## In₂Al₂S₂TeSe (Pm)
DFT (LDA) results
hole mass (harmonic mean over directions): 0.380 m_e

## Zn₂Cd₃SSe₄ (Imm2)
DFT (PBEsol) results
hole mass (harmonic mean over directions): 0.200 m_e
shear modulus (Hill average): 20.22 GPa
Young's modulus (Hill average): 54.36 GPa
Poisson's ratio (Hill average): 0.344
longitudinal speed of sound in a polycrystal: 3.966 km/s

## MgCd₂ZnTe₄ (I-4)
DFT (r2SCAN) results
hole mass (harmonic mean over directions): 0.280 m_e

## YBiO₂S (P3m1)
TASK results
hole mass (harmonic mean over directions): 0.690 m_e

## Cu2TeI6 (R-3)
HSE06+D3(BJ) results
hole mass (harmonic mean over directions): 0.639 m_e
shear modulus (Hill average): 10.88 GPa
Young's modulus (Hill average): 27.76 GPa
elastic constant C11: 47.90 GPa
elastic constant C12: 18.66 GPa
elastic constant C13: 8.98 GPa

## MgAsO₃ (R-3)
r2SCAN+D4 results
hole mass (harmonic mean over directions): 2.065 m_e

## YAgSeS (P3m1), m/n superlattice, m = 1, n = 1
DFT (r2SCAN) results
hole mass (harmonic mean over directions): 0.434 m_e
highest zone-centre vibration of the computed cell: 238.3 cm⁻¹

## VNbO₅ (P4/nmm)
vdW-DF2 results
hole mass (harmonic mean over directions): 2.538 m_e

## Be2Zn3Se4Te (R3m)
DFT (PBEsol) results
hole mass (harmonic mean over directions): 0.326 m_e

## Cu₂SnCl₆ (R-3)
rVV10 results
remark: doubtful: the gap is so narrow that the bands may be inverted
hole mass (harmonic mean over directions): 3.505 m_e

## Na₂InAlSe₃S (P1)
DFT (r2SCAN) results
hole mass (harmonic mean over directions): 0.687 m_e
highest zone-centre vibration of the computed cell: 424.9 cm⁻¹
energy of mixing from Na2InAlSe4 and Na2InAlS4 in the I-4 structure: 1.043 meV/atom

## Sr2CN2ClBr (Cm)
rSCAN results
remark: doubtful
hole mass (harmonic mean over directions): 1.915 m_e

## Na₂InI₃ (Immm)
DFT (LDA) results
hole mass (harmonic mean over directions): 0.423 m_e

## SbAsO4 (I41/a)
r2SCAN+rVV10 results
hole mass (harmonic mean over directions): 1.070 m_e

## SnSi4C5 (Imm2)
DFT (PBEsol) results
hole mass (harmonic mean over directions): 0.585 m_e
shear modulus (Hill average): 158.1 GPa
Young's modulus (Hill average): 375.8 GPa
Poisson's ratio (Hill average): 0.189
Vickers hardness (empirical estimate): 23.87 GPa

## CsAuS₃ (C2/c)
rSCAN results
remark: doubtful
hole mass (harmonic mean over directions): 1.713 m_e